Computed values

Task: estimate the r2SCAN+U shifted to the HSE06 gap result for Mo2NaO12P3 (C2).
Answer: refractive index extrapolated to infinite wavelength 1.85, electronic contribution to the dielectric constant 3.42, refractive index at a wavelength of 589 nm 1.95, birefringence in the long-wavelength limit 0.078, birefringence (λ = 589 nm) 0.294 and threshold energy for direct absorption of 1 per micrometer 1.95 eV

Q: What does r2SCAN meta-GGA give for MoPd2Au (P4/mmm)?
A: The CIE L* is 80, the color coordinate a* is -1, the CIELAB yellow-blue coordinate b* is -3 and the CIELAB chroma C* is 3.